* LaRu2Si2 [I4/mmm]: r2SCAN+rVV10 volume 18 Å³/atom
* Y6PtCl10 [P-1]: r2SCAN+rVV10 net spin moment 0.0 μB/atom